According to PBEsol, In2AsS in P4/mmm has a minimum eigenvalue of the electron-phonon resistivity tensor ρe-ph at room temperature of 13.02 μΩ-cm, a resistivity anisotropy ρ_max/ρ_min of 1.19, a resistivity due to phonon scattering at 77 K, calculated with Ziman's formula of 2.28 μΩ-cm, a temperature coefficient of the phonon-limited resistivity at room temperature of 0.360 % per K, a Drude scattering time τ at room temperature of 9.4 fs and a ħω_p (PBEsol) of 5.98 eV.
At the r2SCAN level, tetragonal Mg2Cd3Se5 in #119 shows a hydrostatic piezoelectric coefficient dh of 0.0 pC/N, a maximum shear-mode piezoelectric charge coefficient of 8.9 pC/N, a highest piezoelectric coupling k² for thickness-shear vibration of 2.2 % and a clamped piezoelectric film sensing FoM of 2.8 GV/m.
At the r2SCAN+U level, orthorhombic Cr5O12 in #60 shows a calculated band gap of 1.89 eV.
According to r2SCAN, orthorhombic Sr2Au3As in #44 has a magnetic moment per atom of 0.00 μB/atom.
According to r2SCAN, Fe2CoSn3 in Cmmm has a shear modulus μ of 50 GPa and an elastic modulus (E) of 127 GPa.
At the r2SCAN level, θ-alumina shows a calculated smallest valence-to-conduction band separation at the same k-point of 5.85 eV. Experimentally, Al2O3 (α, R-3c) has a band gap of 8.8 eV (300 K).
According to r2SCAN+rVV10, orthorhombic Ti5Bi in #65 has an enthalpy of formation of -0.12 eV atom⁻¹.
At the r2SCAN level, trirutile cobalt antimonate shows a magnetic moment per atom of 0.00 μB/atom.
According to r2SCAN, monoclinic copper germanium sulfide (temperature: 300) has a lattice thermal conductivity along the most conductive direction at room temperature (BTE, r2SCAN) of 6.31 W/mK, an isotropic average of the lattice thermal conductivity tensor at room temperature without isotopic disorder (phonon Boltzmann equation, r2SCAN meta-GGA) of 6.05 W/mK, a four-phonon scattering fraction for heat-carrying modes at room temperature from the Boltzmann transport equation with r2SCAN of 12.9 %, a phonon mean free path at 50% cumulative lattice thermal conductivity at room temperature (BTE, r2SCAN) of 135.5 nm, a κL along a at room temperature (BTE, r2SCAN) of 6.14 W/mK and a BTE-calculated b-direction phonon thermal conductivity κph at room temperature in r2SCAN of 5.96 W/mK. When it is measured, the thermal conductivity is 1.2 W/(m K) (polycrystal, 298 K).
According to r2SCAN, Sc6IrO12 in R-3 has a magnetic moment per atom of 0.00 μB/atom.
At the r2SCAN level, the (010) surface of ScTa(PO4)2(SO4) in Cc shows an ionization energy of 8.13 eV.
According to HSE06, Ca2AlF7 in Pnma has a calculated smallest valence-to-conduction band separation at the same k-point of 9.60 eV.
At the r2SCAN level, monoclinic FeNbTe3 in #11 (nonmagnetic calculation) shows an enthalpy of formation of -0.19 eV atom⁻¹.
According to r2SCAN, the (010) surface of V2BC in Cmcm has a WF of 4.46 eV.
According to r2SCAN, a trigonal Ni2GaAl2(02-21) slab in #164 (nonmagnetic calculation) has a surface energy of 1.81 J/m².
At the r2SCAN level, orthorhombic Cu2MnTe3 in #44 shows a largest atomic magnetic moment of 4.09 Bohr magnetons, a volume magnetization μ0M of 0.25 T, a magnitude of the spin polarisation of the Fermi-level density of states of 44 % and an E(lowest non-FM order) − E(FM) of 25 meV per magnetic atom.
According to Boltzmann equation in PBEsol, rhombohedral Mg2Sc3CrS8 in #166 (temperature: 300) has a PBEsol-BTE average phonon linewidth normalized by frequency at room temperature of 1.35 % and a ratio of off-diagonal to total phonon thermal conductivity at room temperature in a PBEsol BTE calculation of 3.70 %.
According to r2SCAN+rVV10, trigonal Cd3Ta6O11 in #164 has a V/N of 12.8 A^3/atom.
According to a device simulation on DFT inputs, orthorhombic RaNiS2 in #63 (wavelength: 430, thickness: 400, diameter: 20, bias: 0.8, gap: HSE06, bands: semilocal, electron mobility: 26) (remark: with an input set by hand) has an electron mobility in the photodiode of 26.0 cm2/V·s.
At the Meep, on r2SCAN+rVV10 with the gap of HSE06 level, rhombohedral Bi2MgSnO6 in #146 shows an extinction ratio of the wire grid at 365 nm of 0.3 dB and an optical transmission through the wire-grid polarizer (WGP) at 365 nm of 96 %.
At the revTPSS level, orthorhombic CrFe3B2 in #42 shows a D_calc of 7.67 g/cm³ and a density of states at the Fermi energy of 0.70 per eV per atom.
At the r2SCAN level, the (203) surface of ThMg in P4/nmm shows a surface energy of 1.01 J/m².
According to r2SCAN, monoclinic Na3FeO3 in #14 has a largest atomic magnetic moment of 3.53 Bohr magnetons, a volume magnetization μ0M of 0.00 T and an E(lowest non-FM order) − E(FM) of -205 meV per magnetic atom.
At the phonons alone in r2SCAN, at 300 K level, Sc2GeS in R-3m shows a r2SCAN electron mean free path at room temperature, including any spin-orbit correction of 14.1 nm and an electron-phonon resistivity ρe-ph at room temperature of 25.82 μΩ-cm.
At the the Boltzmann equation for a metal (r2SCAN, scaled by Ziman's formula, with PBEsol's spin-orbit correction) level, cubic Ta3Al2C in #213 shows a r2SCAN Ziman electron-phonon resistivity at 77 K, SOC-corrected where applicable of 13.78 μΩ-cm.
According to r2SCAN, rhombohedral Li3ScO3 in #148 has a lattice thermal conductivity along the most conductive direction at room temperature (BTE, r2SCAN) of 8.41 W/mK.
At the at 0 K, r2SCAN level, tetragonal Ga2TeS2 in #109 shows a maximum clamped Pockels coefficient r^S of 1.43 pm/V, a highest ratio of constant-strain n³r to relative permittivity along the field of 2.59 pm/V and a maximum clamped electro-optic figure of merit n³r of 18.8 pm/V.
According to strained cells' levels (r2SCAN, without spin-orbit coupling), orthorhombic K2PtO2 in #71 has a valence-band deformation potential of 1.4 eV.
At the the Bethe-Salpeter equation (on r2SCAN's bands) level, hexagonal NaRhO2 in #194 shows a S1 exciton binding energy (BSE) of 0.818 eV, a singlet–triplet exchange splitting of the lowest exciton of 393.4 meV, a polarization-maximized oscillator strength of the lowest bright excitonic transition of 2.8 per nm³, a total oscillator strength f_tot of the first bright exciton of 1.87 per nm³, an energy of the first non-dark singlet exciton relative to the lowest singlet of 415 meV and an energy of the first bright exciton relative to the lowest singlet exciton of 599 meV.
According to r2SCAN, monoclinic Th2C2Te in #15 has a phonon mean free path at 50% cumulative lattice thermal conductivity at room temperature (BTE, r2SCAN) of 29.6 nm and a four-phonon scattering fraction for heat-carrying modes at room temperature from the Boltzmann transport equation with r2SCAN of 9.0 %.
At the HSE06 level, monoclinic Li2Ni3F8 in #12 shows a calculated band gap of 6.07 eV.
At the r2SCAN level, an orthorhombic TaAl(110) slab in #65 shows a surface energy of 2.46 J/m².